DFT-HSE06 gives Ruddlesden-Popper Zn2K3F7 a calculated direct band gap of 7.988 eV.
PET-OMat-S (machine-learned potential) predicts that PdNi3Si8 [Pm-3m] has an atomic volume of 14.1 Å³/atom.
DFT-r2SCAN predicts that Si3C [P3m1] (at 20 GPa) (remark: doubtful: the cell's symmetry or starting geometry may have kept it from a lower structure) has an atomic volume of 11.8 Å³/atom.
revTPSS predicts that InKCs2Br2Cl2 [P2/m] has a calculated E_gap of 3.35 eV.